Calculated properties

Formula & Symmetry & System & Functional & Result \\
\hline
P2 Ru2 Y1 & I4/mmm & -2% [001] uniaxial strain & PET-OMat-S (machine-learned potential) & energy difference ΔE with respect to the unstrained lattice 4.407 meV per atom; uniaxial tensile stress (negative in compression) -4.492 GPa \\
Ag2 Ge1 Pb1 Te4 & Ama2 & (001) biaxial strain, ε$_∥$ = -2.4%, ε$_⊥$ = 0 & AM05 & energy difference ΔE with respect to the unstrained lattice 7.070 meV per atom; mean in-plane stress (negative in compression) -1.585 GPa \\